Simulation summary

Crystal  Symmetry  Case  Theory  Energy relative to the unstrained cell [meV/atom]  Shear stress [GPa]
PdPtNi6  P4/mmm  +1.12% shear strain between [001] and [110]  EAM (force field)  0.455  1.111